DFT results

With r2SCAN+rVV10 with HSE06 band edges, we obtain for P63/mmc Pt2B(0001) on F-43m ZnS(110) (remark: this method failed a lab check: a barrier's change between two metals on one substrate) a ΦBn of 1.58 eV and a ΦBp of 1.82 eV.